Simulation summary

When Cu₃Ge (tricopper germanide) (P6₃/mmc) is calculated with r2SCAN+rVV10, the density of states within about 0.2 eV of the Fermi level is 0.266 states/eV per atom. When a Ti-for-Zr substitution (TiZr) (12-fold site) in zirconium nickel silicide Zr₃Ni₄Si₄ (Immm) (1 of 9 replaced) is calculated with LDA, the density of states within about 0.4 eV of the Fermi level is 0.438 states/eV per atom.